HSE06 run on BiCs2K2SbZn (R3m) finished: calculated band gap = 1.17 eV
TPSSh run on MgAgInTe3 (P1) finished: calculated band gap = 1.13 eV
LDA run on ordered Mg0.25Hg0.75Se0.25Te0.75 (Pmm2) finished: calculated band gap = 0.00 eV
LDA run on Ga3Al2P4Sb (Cm) finished: calculated band gap = 0.85 eV
r²SCAN run on Sc5SiTe4 (I4/m), (100)-oriented surface, film 9.1 angstroms in thickness finished: calculated band gap = 0.00 eV
HSE06 run on La2Pt2Mg (P4/mbm) finished: calculated band gap = 0.00 eV
HSE06 run on MgSe2TeZn2 (Imm2) finished: calculated band gap = 2.14 eV
r²SCAN run on ordered Cd0.5Zn0.5S0.75Se0.25 (R3m), (11-20)-oriented surface, film 10.0 angstroms in thickness finished: calculated band gap = 2.13 eV
HSE06 run on RbKCuAs (Ama2) finished: calculated band gap = 1.88 eV
HSEsol run on Zr2Ni2Sn (P42/mnm), (100) surface, 3.5 Å film finished: calculated band gap = 0.00 eV
r²SCAN run on BiCY3 (P63/mmc) finished: calculated band gap = 0.00 eV
HSE06 run on MgTe3Zn2 (I-4m2), (100)-oriented surface, film 8.7 angstroms in thickness finished: calculated band gap = 2.81 eV
DD-RSH-CAM run on BeS2Se2Zn3 (Cmm2) finished: calculated band gap = 3.74 eV
HSE06 run on Ge4LaNi2Y (Amm2), (110)-oriented surface, film 5.9 angstroms in thickness finished: calculated band gap = 0.00 eV
r²SCAN run on HfPdZn2 (F-43m), (110)-oriented surface, film 8.9 angstroms in thickness finished: calculated band gap = 0.00 eV
r2SCAN+SOC run on Pd3Ta (Pmmn), (100)-oriented surface, film 4.5 angstroms in thickness finished: calculated band gap = 0.00 eV
PBEsol run on HfPdNiAl (P-3m1), (11-20) surface, 10.4 Å film finished: calculated band gap = 0.00 eV
r²SCAN run on GeHfNi (P63mc) finished: calculated band gap = 0.00 eV
PBEsol+SOC run on AgBaSn (P4/nmm), (100)-oriented surface, film 9.7 angstroms in thickness finished: calculated band gap = 0.00 eV
r2SCAN+SOC run on TiVW (P4/nmm), (100) surface, 6.2 Å film finished: calculated band gap = 0.00 eV
PBEsol run on marcasite FeS2 (Pnnm), (100) surface, 8.8 Å film finished: calculated band gap = 0.00 eV
HSE06 run on As2CdSr2 (Cmc21), (100)-oriented surface, film 8.8 angstroms in thickness finished: calculated band gap = 0.91 eV
r2SCAN-L run on Zr2Co2Zn (C2/m) finished: calculated band gap = 0.00 eV
HSE06 run on InPSr (Pnma), (100)-oriented surface, film 14.8 angstroms in thickness finished: calculated band gap = 0.00 eV
PBEsol run on InLaY2 (I-4m2), (100)-oriented surface, film 4.8 angstroms in thickness finished: calculated band gap = 0.00 eV
HSE06 run on barium thiosilicate (P21/m) finished: calculated band gap = 4.13 eV
sX-LDA run on silver gallium sulfide (Fdd2) finished: calculated band gap = 2.06 eV; vs observed: AgGaS2 (I-42d): band gap 2.6 eV
HSE06 run on ScCo2ZnGe2 (P-3m1), (11-20) surface, 4.0 Å film finished: calculated band gap = 0.00 eV
PBEsol run on La3N6Ta2, slab cut parallel to the (101) plane, thickness ≈ 12 Å, Sb substituted for the outermost Ta finished: calculated band gap = 0.00 eV
N12-SX run on Al2Ga3InP6 (C2), (100)-oriented surface, film 17.6 angstroms in thickness finished: calculated band gap = 1.89 eV
HSE06 run on SiTe4Tl2Zn (I-42m), (100)-oriented surface, film 16.7 angstroms in thickness finished: calculated band gap = 1.17 eV
PBEsol run on YLu5Ru4Ni2 (I4/mmm) finished: calculated band gap = 0.00 eV